Simulation summary

compound  symmetry  system  functional  remark  result
stannite HgCu$_2$GeS$_4$  I$\bar{4}$2m  -  r2SCAN with spin–orbit coupling  The undoped crystal's own electrons and holes change the coefficient by 10 μV/K or more up to 10¹⁹ per cm³ at 600 K and up to 10²⁰ at 900 K, and the second set's often at heavier doping and lower temperature too. Those values, of which some even have their sign reversed, hang on the gap, and on giving electrons and holes the same relaxation time. r2SCAN usually makes a gap too narrow. HSE06 gives these bands a gap of 1.09 eV  undoped conductivity over relaxation time (a, 300 K) 0.0048 ×10¹⁸ per Ω m s; undoped conductivity over relaxation time (a, 600 K) 0.24 ×10¹⁸ per Ω m s; undoped conductivity over relaxation time (a, 900 K) 1.1 ×10¹⁸ per Ω m s; undoped conductivity over relaxation time (c, 300 K) 0.0056 ×10¹⁸ per Ω m s; undoped conductivity over relaxation time (c, 600 K) 0.27 ×10¹⁸ per Ω m s; undoped conductivity over relaxation time (c, 900 K) 1.1 ×10¹⁸ per Ω m s
MgPt5As  P4/mmm  -  r2SCAN  -  thermal expansion at 300 K (a) 8.6 ppm/K; thermal expansion at 300 K (b) 8.6 ppm/K; thermal expansion at 300 K (c) 12.1 ppm/K
anti-CdCl2-type yttrium hypocarbide  -  600 K  r2SCAN+rVV10  -  median free path (heat carriers) 26 nm; median speed (heat carriers) 3.1 km/s; median lifetime (heat carriers) 8.4 ps
monoclinic MgAg$_2$P$_2$S$_6$  C2/c  -  r2SCAN+rVV10  -  highest phonon frequency 586 cm-1; highest longitudinal phonon frequency at gamma 585 cm-1; mean phonon frequency 248 cm-1; Debye temperature of the mean phonon frequency 476 K; widest phonon gap 91 cm-1; zero point energy 46.1 meV/atom
monoclinic Na$_2$Y$_2$O$_7$B$_2$  P2$_1$/c  -  r2SCAN  -  mean on site force constant (Na) 55 N/m; mean on site force constant (Y) 237 N/m; mean on site force constant (B) 625 N/m; mean on site force constant (O) 289 N/m
perovskite potassium trifluorocobaltate(II)  Pm$\bar{3}$m  300 K  r2SCAN+U  -  frequency below which heat is carried (50%) 101 cm-1; frequency below which heat is carried (90%) 298 cm-1
rhombohedral SrPtB$_2$O$_6$  R$\bar{3}$  300 K  r2SCAN  -  frequency below which heat is carried (50%) 68 cm-1; frequency below which heat is carried (90%) 149 cm-1
tetragonal ZnCu$_2$Sr$_2$O$_2$S$_2$  I4/mmm  -  r2SCAN with spin–orbit coupling  -  undoped conductivity over relaxation time (a, 900 K) 0.0023 ×10¹⁸ per Ω m s; undoped conductivity over relaxation time (c, 900 K) 0.0017 ×10¹⁸ per Ω m s
ZnAl2B28  P1  -  r2SCAN with spin–orbit coupling  The undoped crystal's own electrons and holes change the coefficient by 10 μV/K or more up to 10¹⁹ per cm³ at 900 K, and the second set's often at heavier doping and lower temperature too. Those values hang on the gap, and on giving electrons and holes the same relaxation time. r2SCAN usually makes a gap too narrow. HSE06 gives these bands a gap of 1.27 eV  undoped Seebeck coefficient (best conducting, 600 K) 8 μV/K; undoped Seebeck coefficient (best conducting, 900 K) -8 μV/K; undoped Seebeck coefficient (second, 600 K) -168 μV/K; undoped Seebeck coefficient (second, 900 K) -143 μV/K; undoped Seebeck coefficient (third, 600 K) 93 μV/K; undoped Seebeck coefficient (third, 900 K) 92 μV/K
monoclinic niobium(IV) oxide (NbO$_2$)  P2$_1$/c  600 K  r2SCAN  -  frequency below which heat is carried in 100 nm grains (50%) 103 cm-1; frequency below which heat is carried in 100 nm grains (90%) 302 cm-1
AlLiSi$_4$O$_{10}$ petalite  -  -  r2SCAN  -  highest phonon frequency 1280 cm-1; highest longitudinal phonon frequency at gamma 1280 cm-1; mean phonon frequency 539 cm-1; Debye temperature of the mean phonon frequency 1035 K; widest phonon gap 203 cm-1; zero point energy 100.3 meV/atom
orthorhombic SiAsSe  Pnna  hole-type charge carriers  r2SCAN with spin–orbit coupling  -  Seebeck coefficient at 600 K (doping 1e+18 per cm³) 729 μV/K; Seebeck coefficient at 600 K (doping 1e+19 per cm³) 531 μV/K; Seebeck coefficient at 600 K (doping 1e+20 per cm³) 333 μV/K; Seebeck coefficient at 600 K (doping 1e+21 per cm³) 141 μV/K
orthorhombic Mg$_3$SeS$_2$  Immm  -  r2SCAN  -  isochoric specific heat at 298 K 0.635 J/(g K)
spinel tricobalt tetraselenide  Fd$\bar{3}$m  600 K  r2SCAN  -  median free path (heat carriers) 44 nm; median speed (heat carriers) 2.6 km/s; median lifetime (heat carriers) 16 ps
Cs3ZnCl5  I4/mcm  holes  r2SCAN with spin–orbit coupling  The holes are so heavy that they may hop rather than move in bands, which the calculation assumes  Seebeck coefficient at 300 K (doping 1e+18 per cm³) 765 μV/K; Seebeck coefficient at 300 K (doping 1e+19 per cm³) 567 μV/K; Seebeck coefficient at 300 K (doping 1e+20 per cm³) 369 μV/K; Seebeck coefficient at 300 K (doping 1e+21 per cm³) 171 μV/K
orthorhombic PdSr$_2$F$_6$  Cmce  electrons in the conduction band  r2SCAN with spin–orbit coupling  The electrons are so heavy that they may hop rather than move in bands, which the calculation assumes  Seebeck coefficient at 300 K (doping 1e+18 per cm³) -824 μV/K; Seebeck coefficient at 300 K (doping 1e+19 per cm³) -626 μV/K; Seebeck coefficient at 300 K (doping 1e+20 per cm³) -427 μV/K; Seebeck coefficient at 300 K (doping 1e+21 per cm³) -224 μV/K